DFT results

cubic elemental silicon (Si) [Fd-3m, no. 227], Si-site Re impurity at the 90-degree Shockley partial dislocation, Burgers vector 1/6⟨112⟩, line along ⟨110⟩, glide plane (111), core structure: glide set, with the single-period reconstruction, one defect per 15.4 Å of line / DFT (r2SCAN) / nearest-neighbor distance of Re at the dislocation core, charge state -1: 2.29 Å / Löwdin charge on Re at the dislocation core in charge state -1: 0.09 e / core-centre distance of the minimum-energy site, charge -1: 1.6 Å / excess Voronoi cell volume in the defect-free core at its preferred segregation site (charge state -1): 1.1 %